Simulation summary

Formula	Space group	System	Method	Remark	A_iso(¹⁷⁷Hf) [MHz]	¹⁷⁷Hf anisotropic hyperfine parameter b (A∥ = a + 2b) [MHz]
monoclinic HfO₂	P2₁/c, monoclinic	yttrium–niobium complex (Y_Hf–Nb_Hf), charge +1, spin 1/2, about C1 symmetry, nucleus: Hf with 7 O at 2.06 to 2.18 Å, 2.16 Å from the atom with the most spin	r2SCAN on HSE06 geometries	the isotropic part lacks core polarization	-16.4	-0.53